First-principles data

[HISS] monoclinic HfO₂ in #14, P substitutional on O, O site with Hf coordination number 3 and average bond distance 2.08 Å, supercell moment 0 μB for charge +7, 1 μB for charge +6 (remark: it has rearranged away from the named sites; one charge is never the lowest (negative U); an unsure charge correction; other motions may carry the capture; such barriers missed their lab check, and real ones can be far lower): non-radiative electron-capture barrier by Marcus theory, starting from charge state +7 = 0.12 eV
[DD-r²SCAN] diamond cubic Si in Fd-3m, Pt on Si's site next to interstitial Na, net spin 0 μB at charge +1 and 1 μB at charge 0 (remark: the spin is unsure; other motions may carry the capture; the carrier changes its orbital on the way; such barriers missed their lab check, and real ones can be far lower): ΔEb for h⁺ capture (Marcus), initial charge state 0 = 0.23 eV
[HSE] wurtzite GaN, Ir substitutional on Ga, spin magnetic moments of 1 and 2 μB in charge states +1 and 0, respectively (remark: such barriers missed their lab check, and real ones can be far lower): non-radiative electron-capture barrier by Marcus theory, starting from charge state +1 = 0.19 eV, ΔEb for h⁺ capture (Marcus), initial charge state 0 = 0.71 eV
[HISS] beta-Si₃N₄, Zn substitutional on Si, spin magnetic moments of 2 and 1 μB in charge states 0 and -1, respectively (remark: such barriers missed their lab check, and real ones can be far lower): ΔEb for h⁺ capture (Marcus), initial charge state -1 = 0.01 eV